We ran PBE0-D3(BJ)//ωB97X-D3(BJ) on the gas-phase dissociative ionization e⁻ + MgMe2 → MgMe⁺ + CH3 + 2 e⁻ (remark: not checked against measurements) and found that its Eth (thermochemical, 0 K) is 9.26 eV.